* PrCoGe [P4/nmm], no spin: DFT-r2SCAN volumetric mass density 7.54 g cm⁻³, Fermi-level density of states 0.751 per eV per atom
* Ir3OsSb3Te2S3 [P2_1]: DFT-HSE06 calculated direct band gap 1.46 eV, bandgap calculated with spin–orbit coupling (SOC) 1.25 eV
* Li3CuCl4 [Pmn21]: DFT-r2SCAN bulk modulus 31 GPa
* CsCdZn3Ga3Al2Te3Se9 [P1]: r²SCAN+rVV10 heat of formation -0.83 eV atom⁻¹
* CaIrZn3 [P4/nmm]: DFT-r2SCAN mean atomic volume 19.2 Å3/atom
* Ti3Si2 [P63mc]: DFT-r2SCAN (remark: the magnetic order is undecided) total magnetic moment per atom 0.00 μ_B/atom
* CrC16S7F48 [Cm]: r²SCAN+rVV10 volumetric mass density 2.43 g cm⁻³, energy above the convex hull of competing phases 569 meV atom⁻¹, cohesion energy 3.85 eV atom⁻¹
* HfSi2 [P4/nmm]: DFT-r2SCAN heat of formation -0.23 eV atom⁻¹
* Ba8Ru7O24 [P-3m1]: DFT-r2SCAN γ (most stable face and termination) 0.40 J/m^2
* MnVO2 [R-3m]: r²SCAN+U bulk modulus 173 GPa
* MgBeTe2 [I-42d]: the study of doping limits (r²SCAN, against HSE06's band edges) E_pin(p-type) − E_VBM -0.29 eV, n-type doping limit (E_CBM − E_F) 0.62 eV, larger of the doping-limit offsets E_C − E_lim(n) and E_lim(p) − E_V 0.62 eV
* Ba3AlO3NH2 [Pnma]: r²SCAN+rVV10 volumetric mass density 5.18 g cm⁻³, energy above the convex hull of competing phases 38 meV atom⁻¹, cohesion energy 4.96 eV atom⁻¹
* Zn2Hf4N3 [P6_3/mmc]: DFT-r2SCAN shear modulus μ 119 GPa, Young modulus 290 GPa
* Ra2Ba2O(O2)3 [P4/nmm]: G₀W₀@r²SCAN bandgap calculated with G0W0 3.82 eV
* CeZnV2O8 [C2/m]: DFT-HSE06 heat of formation -2.51 eV atom⁻¹
* CsIn3Br6 [Pnnm], (132) surface: r²SCAN+rVV10 surface energy σ 0.21 J/m^2
* Ba3BiAs3 [P213]: r²SCAN+rVV10 shear modulus μ 16 GPa, Young modulus 42 GPa
* BaReO3(210) [Pm-3m]: DFT-r2SCAN surface energy σ 1.44 J/m^2
* Cs2PdI4(102) [P4/mmm]: r²SCAN+rVV10 (remark: may be polar) surface energy σ 0.23 J/m^2
* ScNi4As2(01-18) [R-3m], no spin: DFT-r2SCAN surface energy σ 1.41 J/m^2
* Pt4AlGe2Si [P21]: DFT-r2SCAN mean atomic volume 15.8 Å3/atom
* NbReO6 [P-42_1m], no spin: r²SCAN+rVV10 heat of formation -2.21 eV atom⁻¹
* Ba8Zn4TaW3O24 [Pm-3m], (100) surface: DFT-r2SCAN surface energy σ 1.06 J/m^2
* La2MgTeSe3 [Pnma]: DFT-r2SCAN calculated direct band gap 2.41 eV
* Ca10Al3Ti4Ta3Si10O50 [P-1]: DFT-r2SCAN shear modulus μ 75 GPa, Young modulus 189 GPa
* Ti3Ir4Al [I4/mmm]: DFT-r2SCAN mean atomic volume 14.6 Å3/atom
* AgCu6O8 [Pmn2_1]: DFT-r2SCAN bulk modulus 115 GPa
* Zn7GeF16 [Pm], (001) surface: r²SCAN+rVV10 surface energy σ 0.54 J/m^2
* ZnCoO3 [C2/c]: DFT-HSE06 mean atomic volume 10.0 Å3/atom
* FeGa(10-11) [P6/mmm]: DFT-r2SCAN workfunction 4.08 eV
* Sc7In3S12 [P-1]: DFT-PBEsol mean atomic volume 21.0 Å3/atom
* MgAl2Ta2WN6 [Cmcm]: DFT-r2SCAN bulk modulus 307 GPa